With r2SCAN, we obtain for Pd2InBi intermetallic [#123] a formation energy of -0.36 eV/atom. Calculations on SrCuMnS3 (strontium copper manganese sulfide) [#11] with r2SCAN yield a formation energy of -1.23 eV/atom. Calculations on CoGa5 intermetallic [#140] with r2SCAN yield a formation energy of -0.11 eV/atom. Calculations on Ca3CuAu3 intermetallic [#12] with r2SCAN yield a formation energy of -0.69 eV/atom. Calculations on Ba2NO3Pu [#71] with r2SCAN yield a formation energy of -2.62 eV/atom. With r2SCAN, we obtain for Ru2FeAl [Fm-3m] a formation energy of -0.39 eV/atom. Calculations on YNbC2 (yttrium niobium carbide) [#62] with r2SCAN yield a formation energy of -0.53 eV/atom. Calculations on IrPtSi (iridium platinum silicide) [#216] with r2SCAN yield a formation energy of -0.74 eV/atom. Calculations on Rb2BeTiSe4 (rubidium beryllium titanium selenide) [#70] with r2SCAN+rVV10 yield a formation energy of -1.33 eV/atom. With r2SCAN, we obtain for BaCoNiGe2 (barium cobalt nickel germanide) [#119] a formation energy of -0.42 eV/atom. With r2SCAN, we obtain for Na3Li3In2F12 (sodium lithium indium fluoride) [#230] a formation energy of -3.00 eV/atom. With r2SCAN, we obtain for O2SbU2 [#139] a formation energy of -2.53 eV/atom.